DFT results

Formula & Space group & Case & Functional & Remark & Indium-115 quadrupole coupling constant eQV_zz/h [MHz] & Atomic spin population (Voronoi partitioning) [electrons] \\
\hline
IGZO & P2/m & Se incorporated on the O sublattice, Ga and Zn ordered in rows, charge +1, spin 1/2, on the O site with 2 Ga and 2 Zn at a mean 2.03 Å, about Cs symmetry, nucleus: In with 6 O at 2.12 to 2.27 Å, 3.44 Å from the atom with the most spin & PBEsol on HSE06 geometries & this charge is never the stable one & 169 & 0.000 \\